[r2SCAN+rVV10//rev-vdW-DF2] HCl(ads) on θ-CuAl2(001) (Al-term., 9.6 Cl/nm² preadsorbed), 1.46 nm² cell (remark: the same calculation in rev-vdW-DF2 missed its lab check on clean surfaces; the surface itself rearranges; the layer has a lower arrangement that the search missed; may include a further rebuilding of the surface): adsorption energy (negative if bound) = -0.46 eV
[RPBE//rev-vdW-DF2] reaction Co(CH2CHCH2)* → Co* + CH2CHCH2* on Si-terminated CoSi2(111) precovered with 16.1 Si per nm², 1.12 nm² cell: activation barrier from the adsorbed reactant = 0.96 eV, reverse activation barrier from the separately adsorbed products = 0.49 eV, energy of the transition state less that on the clean surface, both relative to the gas = 0.52 eV
[LDA on r2SCAN geometries] InSb (indium(III) antimonide) (F-43m), coherent twin boundary on (111), a rotation twin, under 3% compressive strain along the plane's normal, counting the work against that constant stress (remark: not checked against measurements): fault energy = 22.4 mJ/m²
[RPBE] a 4-atom Al cluster on Ru(0001), lowest form found, unreacted with the surface (remark: the same calculation in r2SCAN+rVV10 missed its lab check; a larger cell may hold a lower, longer shape): binding energy per atom against isolated adatoms (positive if bound) = 0.16 eV, energy to detach one atom as an isolated adatom = 0.15 eV, energy per atom relative to the bulk metal = -0.74 eV, binding energy per atom against free atoms (positive if bound) = 3.90 eV, energy to split into adsorbed clusters of 2 and 2 atoms = 0.62 eV